Computed values

sapphire (Al₂O₃), Fe-for-Al substitution (Fe_Al) by HSE06 (remark: less sure for a partly filled d or f shell; the host's gap may be too narrow; this method missed its lab check) -> transition level above valence band (-1/-2) 7.53 eV, transition level below conduction band (-1/-2) 0.58 eV
polar orthorhombic ZrO₂, interstitial P (Pᵢ) by r2SCAN with HSE06 band edges (remark: a lower state may be missing; the guest may have taken a host atom's site; the host's gap may be too narrow) -> transition level above valence band (+1/-3) 3.74 eV, transition level below conduction band (+1/-3) 1.76 eV
Ga_int inside the layer in free-standing GaTe monolayer by rev-vdW-DF2 (remark: the same atoms are lower as another defect; one charge is never the lowest in HSE06 (negative U); such values missed their lab check) -> transition level above valence band (+1/0) 1.06 eV, transition level below conduction band (+1/0) 0.39 eV, transition level relative to the vacuum level (+1/0) -4.44 eV, transition level above valence band (0/-1) 0.99 eV, transition level below conduction band (0/-1) 0.46 eV, transition level relative to the vacuum level (0/-1) -4.51 eV
2H-WS₂ in No. 194, interstitial Fe (Feᵢ) by HSE06 (remark: a lower state may be missing; less sure for a partly filled d or f shell; a charge may not be stable; this method missed its lab check) -> transition level above valence band (+2/+1) 0.22 eV, transition level below conduction band (+2/+1) 1.37 eV
monoclinic HfO₂, Pd-for-Hf substitution (Pd_Hf) by HSE06 (remark: less sure for a partly filled d or f shell; the host's gap may be too narrow) -> transition level above valence band (-2/-3) 4.36 eV, transition level below conduction band (-2/-3) 1.32 eV, transition level above valence band (-3/-4) 5.24 eV, transition level below conduction band (-3/-4) 0.44 eV
ZnTe in F-43m, B on Te's site by DD-RSH-CAM + a hydrogenic model with r2SCAN's band mass (remark: spin-orbit coupling matters here, and is left out) -> transition level above valence band (0/-1) 0.07 eV, transition level below conduction band (0/-1) 2.73 eV
GeSi₃ in No. 115, Ag-for-Si substitution (Ag_Si), an ordered alloy, on the 2g site with 2 Si + 2 Ge neighbours at a mean 2.38 Å by r2SCAN with HSE06 band edges (remark: less sure for a partly filled d or f shell; this method missed its lab check) -> transition level above valence band (0/-1) 0.65 eV, transition level below conduction band (0/-1) 0.28 eV
α-GaN, Si-for-Ga substitution (Si_Ga) by DD-RSH-CAM + a hydrogenic model with r2SCAN's band mass (remark: this method missed its lab check) -> transition level above valence band (+1/0) 3.61 eV, transition level below conduction band (+1/0) 0.03 eV [observed: GaN (P63mc): defect level below the conduction band = 28.8 meV, or 0.0288 eV (for Si, shallow donor, tentative Si assignment, optical measurements); GaN (wurtzite, P63mc): defect level below the conduction band = 30.4 meV (for Si, donor, Ga site, corrected for nonlinear low-field behaviour, magneto-optical infrared absorption)]
HfZrO₄ in No. 4, Na-for-Hf substitution (Na_Hf), an ordered alloy by DD-RSH-CAM -> transition level above valence band (0/-1) 1.80 eV, transition level below conduction band (0/-1) 4.94 eV, transition level above valence band (-1/-3) 2.24 eV, transition level below conduction band (-1/-3) 4.51 eV
cubic Y2O3 in Ia-3, Li on Y's site, on the 8a site with 6 O neighbours at a mean 2.28 Å by r2SCAN with HSE06 band edges (remark: the host's gap may be too narrow; the carriers probably lie mostly on the host's atoms) -> transition level above valence band (+2/+1) 0.92 eV, transition level below conduction band (+2/+1) 4.73 eV
rutile (TiO₂), interstitial W (Wᵢ) by r2SCAN with HSE06 band edges (remark: a lower state may be missing; spin-orbit coupling matters here, and is left out; less sure for a partly filled d or f shell; the host's gap is unsure) -> transition level above valence band (+1/0) 2.92 eV, transition level below conduction band (+1/0) 0.46 eV
cubic Sc₂O₃ in No. 206, Zr-for-Sc substitution (Zr_Sc), on the 8a site with 6 O neighbours at a mean 2.12 Å by r2SCAN with HSE06 band edges + a polaron self-interaction correction (remark: less sure for a partly filled d or f shell; a charge may not be stable; the host's gap may be too narrow; this method missed its lab check) -> transition level above valence band (+1/0) 4.91 eV, transition level below conduction band (+1/0) 0.78 eV
interstitial O in a-InGaZnO₄ at a reduced density of 4.75 g/cm³, at a site where it rests at charge 0 as a peroxide ion, with O bonded to Zn at 1.92 Å, In at 2.20 Å, and O bonded to In at 2.14 Å, In at 2.31 Å by r2SCAN (remark: a learned potential made the glass; not checked against measurements, and a related check on crystals missed; one site in one model; includes a lasting rearrangement of the glass) -> transition level above valence band (0/-2) 0.95 eV
N_S in free-standing monolayer Janus 2H-WSSe by HSE06 (remark: such values missed their lab check) -> transition level above valence band (+1/0) -0.05 eV, transition level below conduction band (+1/0) 2.29 eV, transition level relative to the vacuum level (+1/0) -5.87 eV, transition level above valence band (0/-1) 1.00 eV, transition level below conduction band (0/-1) 1.23 eV, transition level relative to the vacuum level (0/-1) -4.81 eV
added Al atom in a-Al₂O₃, mean over cells' lowest sites by DD-PBE0 on r2SCAN geometries (remark: not checked against measurements; a learned potential made the glass; a charge between them is left out, as it didn't stay on the guest) -> transition level above valence band (+3/+1) 5.15 eV
rhombohedral LiNbO₃ in No. 161, interstitial Cl (Clᵢ) by G₀W₀@r2SCAN + r2SCAN relaxation energies (remark: a lower state may be missing; the guest may have taken a host atom's site; the host's gap is unsure; not converged with the cell's size; not checked against measurements) -> transition level above valence band (+3/+1) 2.05 eV
diamond cubic Si, Pt at a substitutional site (Pt_Si) by r2SCAN with HSE06 band edges (remark: not converged with the cell's size; spin-orbit coupling matters here, and is left out; less sure for a partly filled d or f shell) -> transition level above valence band (+1/0) 0.46 eV, transition level below conduction band (+1/0) 0.68 eV, transition level above valence band (0/-1) 0.96 eV, transition level below conduction band (0/-1) 0.18 eV [observed: Si (Fd-3m): defect level above the valence band = 0.31 eV (for Pt, donor), defect level below the conduction band = 0.85 eV (for Pt, donor), defect level above the valence band = 0.42 eV (for Pt, acceptor, lower of two levels), defect level below the conduction band = 0.23 eV (for Pt, acceptor, substitutional)]
4H-SiC, P–vacancy complex (P_C–V_Si), on the hexagonal site of Si and the quasi-cubic site of C, net spin 1 μB at charge 0 and 0 μB at charge -1 by r2SCAN (remark: the same atoms are lower as another defect; the spin is unsure; it has rearranged away from the named sites; this method missed its lab check) -> transition level above valence band (0/-1) 2.58 eV, transition level below conduction band (0/-1) 0.03 eV
one Au adatom on unsupported puckered single-layer SnSe by r2SCAN+rVV10+SOC (remark: one charge is never the lowest in HSE06 (negative U); such values missed their lab check) -> transition level above valence band (+1/0) 0.89 eV, transition level below conduction band (+1/0) 0.41 eV, transition level relative to the vacuum level (+1/0) -3.75 eV, transition level above valence band (0/-1) 0.74 eV, transition level below conduction band (0/-1) 0.56 eV, transition level relative to the vacuum level (0/-1) -3.90 eV
added Al atom in a-CaMgSi₂O₆, mean over cells' lowest sites by DD-PBE0 on r2SCAN geometries (remark: not checked against measurements; a learned potential made the glass) -> transition level above valence band (+3/+1) 5.13 eV
trigonal YOF, interstitial N (Nᵢ) by HSE06 (remark: a lower state may be missing; the host's gap may be too narrow; this method missed its lab check) -> transition level above valence band (+2/+1) 2.11 eV, transition level below conduction band (+2/+1) 4.52 eV, transition level above valence band (+1/-1) 2.88 eV, transition level below conduction band (+1/-1) 3.75 eV
a vacancy of Ge in free-standing monolayer GeSe (puckered) by r2SCAN+rVV10+SOC (remark: an unsure charge correction; such values missed their lab check) -> transition level above valence band (+2/0) -0.51 eV, transition level below conduction band (+2/0) 2.07 eV, transition level relative to the vacuum level (+2/0) -5.48 eV, transition level above valence band (0/-2) 0.93 eV, transition level below conduction band (0/-2) 0.64 eV, transition level relative to the vacuum level (0/-2) -4.04 eV
substrate-free 1L 2H-MoTe₂ with one K adatom by r2SCAN+rVV10 (remark: a carrier spreads over the cell; such values missed their lab check) -> transition level above valence band (0/-1) 1.44 eV, transition level below conduction band (0/-1) -0.27 eV, transition level relative to the vacuum level (0/-1) -3.63 eV
Dy₂O₃ in No. 206, Al-for-Dy substitution (Al_Dy), on the 8a site with 6 O neighbours at a mean 2.28 Å by HSE06 (remark: the carriers may be the host's own; a charge may not be stable; the host's gap may be too narrow; 4f levels left out) -> transition level above valence band (+2/0) 0.75 eV, transition level below conduction band (+2/0) 4.73 eV
Si₂N₂O in No. 36, Cu-for-Si substitution (Cu_Si), in its lowest form at each charge by HSE06 (remark: not checked against measurements) -> transition level above valence band (-2/-3) 5.60 eV, pressure coefficient of the transition level's height above the valence band (-2/-3) 22 meV/GPa, pressure coefficient of the transition level's depth below the conduction band (-2/-3) 36 meV/GPa
interstitial vanadium inside the layer in free-standing monolayer 2H-MoSe2 by r2SCAN+rVV10+SOC (remark: such values missed their lab check) -> transition level above valence band (+1/0) 0.76 eV, transition level below conduction band (+1/0) 0.70 eV, transition level relative to the vacuum level (+1/0) -4.72 eV, transition level above valence band (0/-1) 1.58 eV, transition level below conduction band (0/-1) -0.11 eV, transition level relative to the vacuum level (0/-1) -3.90 eV
beta-Ga2O3 in C2/m, Ge on Ga's site next to interstitial H, in its lowest form at each charge by r2SCAN (remark: the pair may not be bound; not checked against measurements) -> transition level above valence band (+2/0) 2.83 eV, pressure coefficient of the transition level's height above the valence band (+2/0) 6 meV/GPa, pressure coefficient of the transition level's depth below the conduction band (+2/0) 39 meV/GPa
palladium atom replacing molybdenum in a free-standing 2H-MoS₂ monolayer by HSE06 (remark: such values missed their lab check) -> transition level above valence band (+2/+1) -0.46 eV, transition level below conduction band (+2/+1) 2.68 eV, transition level relative to the vacuum level (+2/+1) -6.84 eV, transition level above valence band (+1/0) 0.52 eV, transition level below conduction band (+1/0) 1.70 eV, transition level relative to the vacuum level (+1/0) -5.86 eV
ceria (CeO₂), Mo-for-Ce substitution (Mo_Ce) by r2SCAN with HSE06 band edges (remark: less sure for a partly filled d or f shell; r2SCAN misplaces the host's 4f levels; the host's gap may be too narrow) -> transition level above valence band (+2/0) 2.98 eV, transition level below conduction band (+2/0) 0.65 eV
low quartz (SiO₂), native Si interstitial (Siᵢ), net spin 1 μB at charge +3 and 0 μB at charge +2 by r2SCAN (remark: one charge is never the lowest (negative U); an unsure charge correction; this method missed its lab check) -> transition level above valence band (+3/+2) 0.83 eV, transition level below conduction band (+3/+2) 5.78 eV
h-BN in P63/mmc, Li on B's site by HSE06 (remark: the host's gap may be too narrow) -> transition level above valence band (0/-1) 2.49 eV, transition level below conduction band (0/-1) 3.03 eV, transition level above valence band (-1/-2) 3.15 eV, transition level below conduction band (-1/-2) 2.36 eV
InAl₇N₈ in No. 8, interstitial Mo (Moᵢ), an ordered alloy by DD-RSH-CAM (remark: a lower state may be missing; less sure for a partly filled d or f shell; a charge may not be stable; an unsure finite-size correction; this method missed its lab check) -> transition level above valence band (+5/+4) 0.16 eV, transition level below conduction band (+5/+4) 5.06 eV